Au2Ga on GaP(001) by r2SCAN meta-GGA → interface energy 0.52 J/m²
Ta5Si3 on Si(001), with segregated Ca by r2SCAN meta-GGA → interface energy 1.23 J/m²